Calculated properties

amorphous phosphosilicate with a 1:8 phosphorus-to-silicon atom ratio (represented by Si32P4O74), reaction P=O + H2 → P(H)-OH of one molecule with one P=O bond, at one 1.46 Å bond picked for a low transition state, with the attacked P bonded to 4 O, and the double bond's O to 1 P, with the molecule beside it, before it reacts by r2SCAN+rVV10 (remark: the glass is a bond-switching model) -> attacked P···double-bond O distance 1.46 Å, separation between the P under attack and the incoming molecule's attacking H 6.13 Å, distance between the attacking H of the molecule and the transferred H 0.75 Å, distance from the double bond's O to the transferred H 4.65 Å